Simulation summary

Calculations on O-site N in SrRuOsO6 (P312) (N doping level: 16.7%) with evGW0@r2SCAN (remark: doubtful) yield a calculated largest Eg near the Fermi energy of 0.747 eV and a calculated HOMO-LUMO gap of 0.747 eV. With HSE06 hybrid DFT, we obtain for a neutral Sb-on-P antisite in GaB4P4Sb (I-4) (30-site supercell) a calculated largest Eg near the Fermi energy of 1.545 eV and a calculated HOMO-LUMO gap of 1.545 eV.